| Crystal | Case | Method | Remark | Result |
|---|---|---|---|---|
| Ta at the Cu(111)/TiN(111) coincidence interface with Ti-terminated TiN | A = 0.66 nm² per solute, coincidence lattice of 4:3 surface meshes, azimuthal rotation 30°, TiN strained by -2.4% and -2.4% | DFT (r2SCAN) | not checked against measurements; an idealized interface, with no sites tried inside the TiN; the conductor would break within itself first | free-surface segregation energy of a solute from a substitutional site in bulk Cu to the Cu fracture surface (negative if bound) -0.01 eV |
| Al at the fcc Cu Σ9 (114)[1-10] symmetric tilt GB | solute concentration at the boundary of 1 atom/1.08 nm² | DFT (r2SCAN) | not checked against measurements | ΔE_seg,FS from substitutional bulk Cu, minimum-energy site on either fracture surface, negative if bound -0.17 eV |
| Zr segregant at the N-terminated Cu(111)/WC-type TaN(0001) coincidence interface | A = 0.66 nm² per solute, coincidence lattice of 4:3 surface meshes, azimuthal rotation 30°, TaN strained by -0.6% and -0.6% | DFT (r2SCAN) | not checked against measurements; an idealized interface, with no sites tried inside the TaN; the two sides sheared, so it depends on the coverage; the fracture surfaces are metastable | surface segregation energy, substitutional solute in bulk Cu to the TaN fracture surface, negative if bound -4.60 eV |
| Zr at the coincidence interface of Cu(111) with Ru(0001) | one solute atom per 0.72 nm², matched at 13:12 surface cells, rotated by 16.1°, Ru strained by -2.7% and -2.7% | DFT (r2SCAN) | not checked against measurements; an idealized interface, with no sites tried inside the Ru; the conductor would break within itself first | free-surface segregation energy of a solute from a substitutional site in bulk Cu to the Cu fracture surface (negative if bound) -0.37 eV |